First-principles data

When polar Pca2₁ ZrO2 containing Sc on 6.25% of cation sites together with compensating O-site vacancies on 1.56% of O sites ((001) film, -1% biaxial strain, Zr30Sc2O63 SQS cell, homogeneous polarization switching via the tetragonal phase) is calculated with r2SCAN+rVV10, the mean anion travel with respect to the cation sublattice is 0.556 angstrom and the anion effective charge Z_eff averaged over its displacement is -2.01 e.